Simulation summary

When LuGe2TaO8 [I-4] is calculated with PBEsol, the n_e − n_o is -0.094.
We ran SevenNet-0 (machine-learned potential) on AuAgBa2As2 [P-6m2] and found that its modulus of rigidity (Hill average) is 18.97 GPa, its Hill Young's modulus E_H is 49.86 GPa, its C11 is 86.49 GPa, its C12 is 45.59 GPa, its C13 is 25.64 GPa and its C33 is 55.04 GPa.
When HfTaCN [Pmma] (on the lattice of HfZrCN) is calculated with SCAN, the mean density of states in a window of roughly ±0.2 eV centred on E_F is 0.270 states/eV per atom.
We ran r²SCAN on Fe3Ge [Pm-3n] and found that its volumetric mass density is 8.054 g/cm^3, its mean nearest-neighbour distance is 2.382 Å, its unit-cell edge length a is 4.627 Å and its mean distance d_avg of the 14 nearest atoms from the Fe site is 2.688 Å.
We ran PBEsol on Zn2BeS2Te [Imm2] (remark: without LO-TO splitting) and found that its top zone-centre optical mode is 519 cm⁻¹.
We ran PBEsol on Ti3SiC [Pm-3m] (on the lattice of Ti3GaC) and found that its lowest ω_opt(Γ) (< 0 if imaginary) is 131.1 cm⁻¹.
We ran PET-OMat-S (machine-learned potential) on Pb2ZnBeSb3P [P1] and found that its cell volume per atom is 29.4 Å³ per atom.
When Al3GaIn2P6 [P-4m2] is calculated with PBEsol, the bulk modulus K is 80 GPa.
We ran HSE06 on CdPb4S3Se2 [I4mm] and found that its volumetric mass density is 7.443 g/cm^3, its mean nearest-neighbour distance is 2.805 Å, its unit-cell edge length a is 4.235 Å, its c lattice constant is 29.74 Å and its mean distance d_avg of the 6 nearest atoms from the Cd site is 2.903 Å.
We ran optPBE-vdW on Ag3Mg2Ca [P4/mmm] and found that its lowest ω_opt(Γ) (< 0 if imaginary) is 64.17 cm⁻¹.
When GaCuNiRu [F-43m] is calculated with rVV10, the cell volume per atom is 13.0 Å³ per atom.
When TiZr2 [P6/mmm] is calculated with PBEsol, the lowest ω_opt(Γ) (< 0 if imaginary) is 80.64 cm⁻¹.
When LaY2LuO6 [P3m1] (-0.5% biaxial strain in the (0001) plane) is calculated with vdW-DF2 (remark: doubtful: the cell isn't fully relaxed), the calculated lowest direct band-gap energy E_dir is 4.037 eV.
We ran PET-OMAD-S (machine-learned potential) on Zn4HgS5 [I-4] and found that its cell volume per atom is 20.3 Å³ per atom.
We ran PET-OMat-S (machine-learned potential) on RuGaGe [F-43m] and found that its ΔE_f is -0.07 eV per atom.
We ran HSE03 on ZrTiAg2Si4 [P4mm] and found that its cell volume per atom is 16.1 Å³ per atom.
We ran r²SCAN on LiNi4Sb [C2/m] and found that its lowest ω_opt(Γ) (< 0 if imaginary) is 136.4 cm⁻¹.
In the lab, Rb2Se (cubic, Fm-3m) shows a density of 3.22 g/cm³ (298 K). We ran r²SCAN on Rb2Se [Fdd2] and found that its volumetric mass density is 3.352 g/cm^3, its mean nearest-neighbour distance is 3.369 Å, its unit-cell edge length a is 10.17 Å, its unit-cell edge length b is 18.59 Å, its c lattice constant is 5.239 Å and its mean distance d_avg of the 8 nearest atoms from the Rb site is 3.622 Å.
When ScY3O [Pm-3m] is calculated with HSE06 (remark: doubtful: it includes the strain energy of another functional's geometry), the ΔE_f is -1.14 eV per atom.
When Sc2As [P4/nmm] is calculated with r2SCAN+rVV10, the ΔE_f is -1.15 eV per atom.
We ran PET-OMat-S (machine-learned potential) on Al4Pt4V3Ta [P-43m] and found that its polycrystalline shear wave velocity is 2.329 km s⁻¹ and its θ_D from elastic constants is 300.1 K.
When Au2ScMgSi2 [P-6m2] is calculated with PBEsol, the C33 is 146.8 GPa, the C44 is 56.11 GPa, the VRH Poisson's ratio is 0.279, the longitudinal sound velocity v_l (polycrystalline) is 4.800 km s⁻¹, the polycrystalline shear wave velocity is 2.657 km s⁻¹ and the θ_D from elastic constants is 341.7 K.
We ran PBEsol on HfSi2C3 [Imm2] and found that its ΔE_f is -0.08 eV per atom.
When AlGaMn [P42/mmc] is calculated with r²SCAN (remark: doubtful), the lowest ω_opt(Γ) (< 0 if imaginary) is 98.66 cm⁻¹.
We ran PBEsol on Y2TeSe [R3m] (+0.75% uniaxial strain along [11-20]) and found that its cell volume per atom is 25.6 Å³ per atom.
We ran PBEsol on TaAs [I41md] and found that its bulk modulus K is 191 GPa.
We ran r²SCAN on Cu2Pt3Mo [P4/mmm] and found that its unit-cell edge length a is 2.765 Å, its c lattice constant is 11.00 Å, its volumetric mass density is 15.97 g/cm^3 and its mean nearest-neighbour distance is 2.660 Å.
When Cd2Li2Cs2Te3Se [C2] is calculated with PBEsol (remark: without LO-TO splitting), the top zone-centre optical mode is 304 cm⁻¹.
We ran PBEsol on MoYN3 [Ama2] (ε_biax = -0.75% in the (010) plane) and found that its calculated lowest direct band-gap energy E_dir is 1.319 eV.
We ran DD-r2SCANH on AuAgY2Ca2Te6 [Amm2] and found that its calculated bandgap is 1.51 eV.
When SnAlTi4 [C2/m] is calculated with PBEsol, the longitudinal sound velocity v_l (polycrystalline) is 6.169 km s⁻¹, the polycrystalline shear wave velocity is 3.422 km s⁻¹ and the θ_D from elastic constants is 440.9 K.
We ran r2SCAN+rVV10 on Bi2Co2VTi [P-4m2] (using the TiVCo2Sb2 cell parameters) and found that its mean density of states in a window of roughly ±0.2 eV centred on E_F is 0.393 states/eV per atom, its DOS spin polarization near E_F is 98.86 % and its max. atomic spin moment m_s is 1.568 μB.